Compound  Space group  Functional  Abbe no.
C36H38  P-1, no. 2  r2SCAN+rVV10 shifted to the HSE06 gap  10
K2RuO2F4  C2/m  r2SCAN shifted to the HSE06 gap  18
SrPd2F8  C2/m, no. 12  r2SCAN shifted to the HSE06 gap  6.7
C10H10BrO5P  P-1, no. 2  r2SCAN+rVV10 shifted to the HSE06 gap  11
SrCuO2  Cmcm  r2SCAN shifted to the HSE06 gap  11
LiCl2  P-1  r2SCAN+rVV10 shifted to the HSE06 gap  23
C14H11ClF3N  P-1  r2SCAN+rVV10 shifted to the HSE06 gap  7.8
C6H6Br2  P3221  r2SCAN+rVV10 shifted to the HSE06 gap  6.6
C13H10F3N3O2  P-1, no. 2  r2SCAN+rVV10 shifted to the HSE06 gap  9.3
C11H11F5O3S  P-1, no. 2  r2SCAN+rVV10 shifted to the HSE06 gap  9.2
FrIBr2  R-3m, no. 166  r2SCAN+rVV10 shifted to the HSE06 gap  13
C22H30N4O6  P-1, no. 2  r2SCAN+rVV10 shifted to the HSE06 gap  3.5
NiHCl4  P-1, no. 2  r2SCAN+U+rVV10 shifted to the HSE06 gap  10
C15H15F2N3O4S  P-1, no. 2  r2SCAN+rVV10 shifted to the HSE06 gap  6.0
C21H15BrN2S  P-1, no. 2  r2SCAN+rVV10 shifted to the HSE06 gap  6.4
N2O  Pnma, no. 62  r2SCAN+rVV10 shifted to the HSE06 gap  46